With a dielectric-dependent hybrid with spin–orbit coupling, we obtain for a SrSn0.25Zr0.75O3/LaLuO3 heterostructure on a (001) LaLuO3 substrate (remark: this method failed a lab check: barrier for electrons) an electron barrier from the first layer into the second of 1.38 eV.
With HSE06 with spin–orbit coupling, we obtain for an In0.0625Al0.625Ga0.3125As/Ga0.4375Al0.5625As heterostructure on a (001) GaAs substrate an electron barrier from the first layer into the second of 0.0553 eV, a hole barrier from the first layer into the second of -0.00185 eV, a theoretical first layer's gap of 1.90 eV and a theoretical second layer's gap of 1.96 eV.
Calculations on a GaSb0.75As0.25/In0.1875Al0.25Ga0.5625As0.3125Sb0.6875 heterostructure on a (001) GaSb substrate with HSE06 with spin–orbit coupling yield an electron barrier from the first layer into the second of 0.148 eV, a hole barrier from the first layer into the second of 0.172 eV, a theoretical first layer's gap of 0.325 eV and a theoretical second layer's gap of 0.645 eV.
With a dielectric-dependent hybrid with spin–orbit coupling, we obtain for a β-Ga1.25Al0.75O3/β-AlGaO3 heterostructure on a (010) β-AlGaO3 substrate an electron barrier from the first layer into the second of 0.339 eV, a theoretical first layer's gap of 6.04 eV and a theoretical second layer's gap of 6.41 eV.